First-principles data

Sn4TiS5Se5, two-dimensional structure by DFT-PBEsol (remark: doubtful: it relaxed to a cell whose proportions differ from the given one's by over 8%) -> ionization energy 5.81 eV
orthorhombic strontium zinc oxide(010) surface [Pnma, no. 62], 6.6 Å thick layer by DFT-PBEsol -> ionization energy 5.03 eV
Tl2BeSiTe4, (100)-oriented slab, ~8 Å thick, indexed on the ordered crystal's axes, outermost Te replaced by S by DFT-PBEsol -> ionization energy 5.79 eV
monoclinic barium metavanadate(010) surface [P2_1/c, no. 14], 5.3 Å thick layer by LDA+U -> ionization energy 6.28 eV
tetragonal In2MgPo4(101) surface [I-42m, no. 121], 17.1 Å thick layer by DFT-r2SCAN -> ionization energy 5.13 eV
monoclinic Bi2ZnF8(010) surface [C2/m, no. 12], 11.0 Å thick layer by DFT-HSE06 -> ionization energy 8.50 eV
Zn2MgSrGe2, (11-20)-oriented slab, roughly 9 angstroms thick, using the ordered phase's crystallographic axes by DFT-r2SCAN -> ionization energy 3.26 eV
monoclinic LiH2N [C2/c, no. 15], two-dimensional structure, 2 ML by MVS -> ionization energy 4.59 eV
monoclinic ScYLa2O6(010) surface [P2_1/c, no. 14], 5.9 Å thick layer by TASK -> ionization energy 5.18 eV
Ge3Si [P21/m], (110) surface, 10.1 Å film, hydrogen-capped by sX-LDA -> ionization energy 4.88 eV
monoclinic CdMgSSe(010) surface [Cm, no. 8], 10.4 Å thick layer by DFT-HSE06 -> ionization energy 6.65 eV
rhombohedral LaH2Cl [R-3m, no. 166], two-dimensional structure, 2 ML by HSE06+D3 -> ionization energy 6.61 eV
PtNi2F8, (001)-oriented slab, ~8 Å thick, indexed on the ordered crystal's axes, outermost F replaced by Cl by AM05 -> ionization energy 6.44 eV
CdGeTeO6 [P312], (11-20) surface, 7.6 Å film by DFT-r2SCAN -> ionization energy 7.48 eV
CsRhSe2 [P-3m1], (11-20) surface, 9.7 Å film by HISS -> ionization energy 3.63 eV
SnGe4Si [I-4m2], (100) surface, 4.1 Å film, hydrogen-capped by DFT-PBEsol -> ionization energy 4.73 eV
trigonal CoRaO6At(11-20) surface [P312, no. 149], 5.2 Å thick layer by DFT-HSE06 -> ionization energy 6.89 eV
Sc2InN3 [P4/nmm], (001) surface, 13.6 Å film by vdW-DF2 -> ionization energy 4.41 eV
monoclinic Zr3Ca2O8(100) surface [C2/m, no. 12], 5.2 Å thick layer by DFT-PBEsol -> ionization energy 4.35 eV
monoclinic BiCaBS4 [C2/m, no. 12], two-dimensional structure, 1 ML by r2SCAN+D3(BJ) -> ionization energy 6.34 eV
monoclinic SnNaF2Br(010) surface [P2_1/m, no. 11], 6.1 Å thick layer by DFT-HSE06 -> ionization energy 6.12 eV
trigonal SnSiGe2(10-10) surface [P-3m1, no. 164], H-capped slab of thickness 7.1 Å by SOGGA -> ionization energy 4.37 eV
trigonal Ga4NP2Sb(11-20) surface [P3m1, no. 156], 7.6 Å thick layer by DFT-PBEsol -> ionization energy 4.92 eV
orthorhombic Mg2BaO3(100) surface [Immm, no. 71], 5.3 Å thick layer by HISS -> ionization energy 5.46 eV